| compound | case | functional | remark | fixed lattice constant (a = a_monolayer) [angstrom] | potential step (top vacuum minus bottom vacuum) [mV] | out-of-plane polarization P_2D (positive upward) [pC/m] |
|---|---|---|---|---|---|---|
| 4-layer stack of BN in Ab Ca Ab Bc stacking | anion positions in capital letters, lowest atomic plane first | r2SCAN+rVV10 | - | 2.498 | 123.3 | 1.092 |
| 5-layer stack of MoS2 in AbA BcB CaC AbA CaC stacking | anion positions in capital letters, lowest atomic plane first | DFT (LDA) | not checked against measurements | 3.120 | -165.0 | -1.461 |